Calculated properties

LiHgBr3 (space group C2/m) (-0.5% biaxial strain in the (001) plane) was studied in HSE06+D3(BJ), where its theoretical direct band gap equals 3.030 eV, its energy difference ΔE with respect to the unstrained lattice equals 0.129 meV per atom and its mean in-plane stress σ∥ (positive = tensile) equals -0.152 GPa. KCu2As2 (space group I4/mmm) was studied in DFT-LDA (remark: doubtful: it includes the strain energy of another functional's geometry), where its heat of formation equals -0.21 eV/atom. Sr2ZnHg3Al4 (space group Amm2) was studied in HSE, where its V/N equals 23.0 Å³ per atom. Within HSE, CsInTe2 (space group I-4m2) is found to have a unit cell dimension a of 4.485 Å, a unit-cell parameter c of 16.21 Å, a density of 5.122 g/cc and an average distance from each atom to its closest neighbor of 3.101 Å. Within MGGAC, LaCu3B (space group Pm-3m) is found to have a density of states N(E) averaged over approximately EF ± 0.2 eV of 0.563 states/eV per atom. Within MS1, MgZnSn (space group P63mc) is found to have a density of states N(E) averaged over approximately EF ± 0.2 eV of 0.256 states/eV per atom. Within GGA-PBEsol, CoIr3Sb4Te4 (space group R3) (+2.4% (0001) biaxial strain) is found to have a minimum optical phonon frequency ω_min at the Γ point (imaginary modes negative) of 86.88 cm⁻¹. LuInN2 (space group I41/amd) was studied in HSE, where its theoretical direct band gap equals 2.238 eV. Within r²SCAN, TaVSi2P2 (space group P4mm) (remark: without LO-TO splitting) is found to have a highest phonon wavenumber at q = 0 (without LO–TO splitting) of 500 cm⁻¹. Within DFT-LDA, RbSnSb (space group R3m) is found to have a heat of formation of -0.35 eV/atom. Ca2MgTe3 (space group P-3m1) was studied in GGA-PBEsol, where its average electron effective mass equals 0.37 m_0. Mg4Te3S (space group Cm) was studied in r²SCAN, where its theoretical energy gap equals 2.47 eV.